DFT results

C2H12Al2N2 [P21/c, #14]
functional: r2SCAN+D4+SOC
volume: 9.5 Å³ per atom

Bi1 Lu1 O3 [R3c, #161]
functional: WC
calculated band gap: 3.14 eV